Compound; Space group; Theory; Remark; Energy of formation [eV per atom]
InPdPtSc; F-43m; BEEF-vdW; -; -0.9
Ta3VC2; Pm; LDA; doubtful: it includes the strain energy of another functional's geometry; -0.6
Cu4CdCaO6; Pmm2; HSE06; -; -0.9
MgAgSr2; Amm2; HSE06; -; -0.1
AlLuIn2Se5S; P1; r2SCAN+SOC; -; -1.1
Ag3K3P2; R-3m; SevenNet-0 (machine-learned potential); -; -0.3
AlInSc2N4; R3m; vdW-DF-cx; -; -1.3
Ni7Cu; Fm-3m; OFR2; -; 0.0
Sn8CSi; I-4; r2SCAN; -; 0.3
NbCsO3; R3m; vdW-DF2; -; -2.7
Mg4SeTe3; R3m; r2SCAN; -; -1.1
Tl2SiSe3; P-1; PBEsol; -; -0.4
In3Ni2ZnMg3; P-62m; PBEsol; -; -0.1
Sn3TeS3Se2; Cm; r2SCAN+D3(BJ); -; -0.4
ZnMgLi2Rb2Se4; C222; MACE-MPA-0+D3(BJ) (machine-learned potential); -; -1.2
AgNiTi4; P4/mmm; PBEsol; -; -0.2
GaSbSeTe2; C2/m; rVV10; -; -0.2
MgZrRuRh; P4mm; r2SCAN; -; -0.6
CoVAs; P4/nmm; N12; -; -0.4
Cd2Zn2S3Se; P3m1; PET-OMat-S (machine-learned potential); -; -0.7
TaLi3O4; I-42m; RPA@r2SCAN; -; -2.6
Ga5InP5Sb; P3m1; vdW-DF3-opt1; -; -0.3
PtRuTi4Si4; C2/m; PET-MAD-S 1.6 (machine-learned potential); -; -0.8
Ga3AlPBi3; Pmm2; HSE06; -; -0.1